Task: estimate the LDA result for BiSrBa in I4/mmm, No. 139 (remark: doubtful: it includes the strain energy of another functional's geometry).
Answer: ΔEf -0.87 eV/atom

Q: What does MACE-MPA-0 (machine-learned potential) give for NbTa3P4 in C2, No. 5?
A: The ΔEf is -0.90 eV/atom.

Q: What does PBEsol give for Cs2SeBr6 in Fm-3m?
A: The ΔEf is -1.14 eV/atom.

Task: estimate the LDA result for Ti2ZrHf2N5 in Imm2, No. 44 (remark: doubtful: it includes the strain energy of another functional's geometry).
Answer: ΔEf -2.38 eV/atom

Q: What does PBE give for ScGaN2 in C2/m?
A: The ΔEf is -0.91 eV/atom.

Q: What does PBEsol give for Ag3PS4 in Pmn21?
A: The ΔEf is -0.20 eV/atom.

Task: estimate the PET-OMat-S (machine-learned potential) result for IrNiSi2 in Pmn21, No. 31.
Answer: ΔEf -0.60 eV/atom

Task: estimate the PBEsol result for TiPtCuAl3 in Amm2.
Answer: ΔEf -0.56 eV/atom

Task: estimate the PET-OMat-S+D3(BJ) (machine-learned potential) result for a sheet of As2Te3 in C2/m, No. 12 (1 monolayer).
Answer: ΔEf 0.11 eV/atom

Q: What does r2SCAN+rVV10 give for a sheet of MgP2SnS6 in C2, No. 5 (1 monolayer)?
A: The ΔEf is -0.64 eV/atom.

Q: What does PBEsol give for ZnMgSiO4 in Imma, No. 74?
A: The ΔEf is -2.43 eV/atom.

Task: estimate the SevenNet-0 (machine-learned potential) result for NbS2 in P42/mnm, No. 136.
Answer: ΔEf -0.81 eV/atom
Experimentally, NbS2 (phase not stated) has a formation enthalpy of -356 kJ/mol (298.15 K).

Q: What does SevenNet-0 (machine-learned potential) give for Pb2SSe in R-3m, No. 166?
A: The ΔEf is -0.56 eV/atom.

Task: estimate the PBE result for SiGe in Iba2, No. 45.
Answer: ΔEf 0.18 eV/atom

Task: estimate the PET-MAD-S 1.6 (machine-learned potential) result for Ag10P2S8I3Cl in Cm, No. 8.
Answer: ΔEf -0.34 eV/atom

Q: What does PW91 give for WVTi3Si3 in P6322, No. 182 (remark: doubtful: it includes the strain energy of another functional's geometry)?
A: The ΔEf is -0.65 eV/atom.

Q: What does PET-OMAD-S (machine-learned potential) give for BaI2 in Pnma, No. 62?
A: The ΔEf is -1.95 eV/atom.
When BaI2 (Pnma) is measured, the formation enthalpy is -605 kJ/mol (298 K).

Task: estimate the r2SCAN+rVV10 result for ZrGeO4 in I-4m2, No. 119 (remark: doubtful: it includes the strain energy of another functional's geometry).
Answer: ΔEf -2.72 eV/atom

Task: estimate the PBE+D3(BJ) result for ReMo3S8 in Pm, No. 6.
Answer: ΔEf -0.85 eV/atom

Task: estimate the PBEsol result for MnS in Fm-3m, No. 225 (remark: doubtful: it includes the strain energy of another functional's geometry).
Answer: ΔEf -0.53 eV/atom
When MnS (cubic) is measured, the formation enthalpy is -214.2 kJ/mol (298 K).

Q: What does PBE+D3(BJ) give for Ge2Si2C in R3m, No. 160?
A: The ΔEf is 0.39 eV/atom.

Task: estimate the r2SCAN+D4 result for GaInO3 in R3c, No. 161 (remark: doubtful: it includes the strain energy of another functional's geometry).
Answer: ΔEf -1.96 eV/atom

Task: estimate the LDA result for SnSiO4 in C2221, No. 20 (remark: doubtful: it includes the strain energy of another functional's geometry).
Answer: ΔEf -2.20 eV/atom

Q: What does PBEsol give for CGeSi4 in Imm2, No. 44?
A: The ΔEf is 0.26 eV/atom.